## parallel GaS homobilayer undergoing a sliding-induced stacking transition from AbbA BccB to AbbA CaaC, biaxial strain of +2%, stacking sequence read from the bottom up, capital letters denote anions
rev-vdW-DF2 results
remark: the same calculation in r2SCAN+rVV10 missed its lab check
width of a shear domain wall (Frenkel-Kontorova model): 4.03 nm

## MgO in Fm-3m, Ag on Mg's site, net spin 2 μB at charge +1 and 1 μB at charge 0
HISS results
remark: such values missed their lab check
vertical emission energy if radiative (electron capture at charge +1): 4.50 eV
vertical photoionization energy (electron release from charge 0): 6.97 eV
vertical emission energy if radiative (hole capture at charge 0): 0.84 eV
vertical photoionization energy (hole release from charge +1): 3.31 eV

## monoclinic Ga2O3, Te atom occupying an O lattice site, charge +1, spin 1/2, on the O site with 3 Ga at a mean 1.91 Å, about Cs symmetry, nucleus: Ga with 6 O at 1.94 to 2.10 Å, 4.37 Å from the atom with the most spin, mean of 2 alike
HSE06 results
remark: this charge is never the stable one; the isotropic part lacks core polarization
isotropic ⁶⁹Ga hyperfine coupling a: 17.9 MHz
axial ⁶⁹Ga hyperfine coupling b (A∥ = a + 2b): 2.48 MHz

## diamond-cubic Ge in Fd-3m, P on Ge's site next to Sb on Ge's site, at the measured lattice, charge 0
r2SCAN results
Bader charge of Ge (mean over 3 atoms 2.6 Å from the defect's centre): 0.16 e
Bader charge of Ge (mean over 3 atoms 3.8 Å from the defect's centre): -0.03 e
Bader charge of Ge (mean over 2 atoms 4.0 Å from the defect's centre): 0.00 e
Bader charge of Ge (mean over 3 atoms 4.3 Å from the defect's centre): 0.03 e
Bader charge of Ge (mean over 3 atoms 5.0 Å from the defect's centre): 0.01 e
Bader charge of Ge (mean over 3 atoms 6.4 Å from the defect's centre): -0.02 e

## hydroxylated α-Al2O3(0001), with 15.3 bridging OH per nm², reaction O-H* + SiI4 → O-SiI3* + HI (first ligand exchange), simulation box cross-sectional area: 1.37 nm2
r2SCAN+rVV10 results
highest occupied level of the slab (before the step, relative to vacuum): -5.57 eV
lowest unoccupied level of the slab (before the step, relative to vacuum): -0.60 eV
highest occupied level of the slab (after the step, with any gaseous product gone, relative to vacuum): -6.18 eV
lowest unoccupied level of the slab (after the step, with any gaseous product gone, relative to vacuum): -2.74 eV

## cubic CdTe, vacant Te site complexed with a vacant Te site, charge 0, atom: Cd with 1 Cd at 2.75 Å and 2 Te at 2.99 Å, part of the defect
HSE06 ΔSCF on r2SCAN geometries results
remark: such values missed their lab check, which had only other elements
core-level Cd 3d binding-energy shift (relative to the perfect crystal): -0.11 eV

## H at an interstitial site in amorphous In-Sn-Zn oxide (In:Sn:Zn = 3:1:2 at. ratio), number of atoms: 145, sample index: 5
HSE06 + transition-state theory with r2SCAN prefactors results
remark: a learned potential made the glass; the activation energy is too high, to judge by measurements on In-Ga-Zn oxides
activation energy of the defect's diffusivity (charge +1, 100 to 400 °C): 1.10 eV
log10 of the diffusivity's Arrhenius prefactor in cm²/s (charge +1, 100 to 400 °C): -2.8

## IrSi in Pnma, free-standing 1.05 nm diameter [010] nanowire, 20 atoms per unit cell, composition Ir10Si10
r2SCAN results
remark: magnetic here, unlike the bulk, perhaps spuriously; functionals differ widely on its moments; its moments gain little, and may vanish with more k-points
largest atomic magnetic moment: 0.22 μB
lowest atomic magnetic moment (negative if opposed to the largest): -0.04 μB
net sum of the atomic magnetic moments (per 20-atom cell): 0.59 μB